DFT results

The (001) surface of PtCo2Si6 [Immm] (11.4 Å film) was studied in GGA-PBEsol, where its calculated electronic band gap equals 0.00 eV.
Within HSE, TaVO5 [P2/m] is found to have a calculated electronic band gap of 2.23 eV.
Within DFT-LDA, the (11-20) surface of PbCdSeTe [R3m] (4.4 Å film) is found to have a calculated electronic band gap of 1.94 eV.
orthorhombic Cd2GeO8SnZn2 [Pmm2] was studied in PBE+D3(BJ) (remark: doubtful), where its hole effective mass (harmonic mean over directions) equals 3.140 m0.
Within GGA-PBEsol, B substituting for N (B(N)) (site 1 of 2) in rhombohedral CHf4N3 [R-3m] (B doping level: 16.7%) is found to have a unit-cell parameter a of 3.223 Å, a unit-cell parameter c of 31.57 Å, a ⟨d⟩ from the doped site to its 6 NNs of 2.328 Å and a change in cell volume per atom of 2.420 %.
Within GGA-PBE, the orthorhombic CuS2Zn(010) surface [Pmc21] (film thickness 19.5 Å) is found to have a surface energy of 0.40 J m-2.
Within GGA-PBEsol, orthorhombic CoFe3NiPd [Amm2] is found to have a magnetization M of 1.77 μ_B/atom.
Within PET-MAD-S 1.6 (machine-learned potential), tetragonal AlGaP2 [P-4m2] is found to have an incompressibility of 79 GPa.